r2SCAN meta-GGA run on triclinic Cs-In-Pb-Sn compound Cs6In2Pb3Sn4 [P1] finished: crystal density = 4.59 g/cc, formation energy with respect to competing phases = 28 meV per atom, cohesion energy = 2.37 eV/atom
r2SCAN meta-GGA run on orthorhombic Ta2WSi6 (tantalum tungsten silicide) [C222] finished: net spin moment = 0.00 μ_B/atom
r2SCAN meta-GGA run on rhombohedral AlP (aluminum phosphide) [R3m] finished: E_f = -0.74 eV/atom [experiment: AlP (F-43m): formation enthalpy -166.5 kJ/mol (single crystal, 298 K)]
r2SCAN meta-GGA run on cubic NaCu3Co4O12 (sodium copper cobalt oxide) [Im-3] finished: net spin moment = 0.10 μ_B/atom
r2SCAN meta-GGA run on cubic Li5Mn3Sb4 (lithium manganese antimonide) [P-43m] finished: E_f = -0.49 eV/atom
r2SCAN+rVV10 run on rhombohedral MgSn2WO6 (magnesium tin tungsten oxide) [R3m] finished: volume per atom = 12.9 Å^3/atom
r2SCAN+U+rVV10 run on monoclinic TiVCl4 (titanium vanadium chloride) [P2/m] finished: crystal density = 3.00 g/cc, formation energy with respect to competing phases = 1 meV per atom
DFT (PBE) run on monoclinic KCr5Te8 (potassium chromium telluride) [C2/m] finished: volume per atom = 27.2 Å^3/atom